DFT results

- antiperovskite Mn3GaC, spin-paired calculation: DFT (r2SCAN) computed band gap 0.0 eV
- monoclinic Ta2WPtSi4 [Pm], [010] axis strained uniaxially by +1.5%: DFT (r2SCAN) computed band gap 0.0 eV
- ZnAl2Te4, sheet: DFT (PBEsol) computed band gap 0.0 eV
- C15 LaNi2 [Fd-3m]: DFT (PBEsol) computed band gap 0.0 eV; vs experimental value: LaNi2 (phase not stated): band gap 0 eV (a metal, no gap)
- tetragonal BaAl2TiO6 [P4/mmm], P = 1.5 GPa: hybrid DFT (HSE06) computed band gap 1.3 eV
- hexagonal In2GaAlO6 [P-6m2]: SCAN computed band gap 2.4 eV
- LiH [P63/mmc]: HSE06@PBE computed band gap 2.7 eV
- monoclinic LiAgF4 [P2_1/c]: PBE0@PBE computed band gap 4.5 eV
- trigonal GaAlAsSb [P3m1], [0001] axis strained uniaxially by +0.8%: HSE06@PBE computed band gap 0.7 eV
- tetragonal LuYSc2O6 [P4/mmm], in the LuYAl2O6 lattice: hybrid DFT (HSE06) computed band gap 4.0 eV
- tetragonal Hf3ZrO8 [I-42m]: DFT (PBE) computed band gap 4.4 eV
- LaAgSTe [P21/c]: PBE0@PBE computed band gap 2.1 eV